Calculated properties

Cd2Si2SbAs3 (C2, #5)
functional: r2SCAN
enthalpy of formation: -0.13 eV per atom

AgCu (R-3m, #166)
functional: WC
remark: doubtful: it includes the strain energy of another functional's geometry
enthalpy of formation: 0.11 eV per atom

Sr2Sc2O5 (C2/m, #12)
functional: SevenNet-l3i5+D3(BJ) (machine-learned potential)
enthalpy of formation: -3.25 eV per atom

La2RhSe (R-3m, #166)
functional: r2SCAN
enthalpy of formation: -1.48 eV per atom

GaBNP (C2/m), sheet, 1 layer
functional: LDA
remark: doubtful: it includes the strain energy of another functional's geometry
enthalpy of formation: -0.36 eV per atom

Ni5Si (Cmmm, #65)
functional: PBEsol
enthalpy of formation: -0.33 eV per atom

Nb3Ge2 (P4/mbm)
functional: PBEsol
enthalpy of formation: -0.51 eV per atom

Cd2ZnTe3 (C2, #5)
functional: PBEsol
enthalpy of formation: -0.38 eV per atom

Cs2SbOF5 (I4mm, #107)
functional: r2SCAN
enthalpy of formation: -2.65 eV per atom

K2IrCl2Br4 (C2/m)
functional: WC
remark: doubtful: it includes the strain energy of another functional's geometry
enthalpy of formation: -1.12 eV per atom

Rb2Na2MgCd3Bi4 (Fmm2, #42)
functional: LDA
remark: doubtful: it includes the strain energy of another functional's geometry
enthalpy of formation: -0.32 eV per atom

OsAlO4 (P21/c, #14)
functional: WC
remark: doubtful: it includes the strain energy of another functional's geometry
enthalpy of formation: -1.87 eV per atom